DFT results

Calculations on VB in I41/amd with rSCAN yield a computed band gap of 0.00 eV. When VB (Cmcm) is measured, the band gap is 0 eV (metallic, no gap).